Calculated properties

Task: estimate the WC result for Ta4Mo3WN4 (tantalum molybdenum tungsten nitride) in No. 107 (remark: doubtful: it includes the strain energy of another functional's geometry).
Answer: mixing enthalpy with respect to P4/nmm TaMoN and P4/nmm TaWN -0.935 meV/atom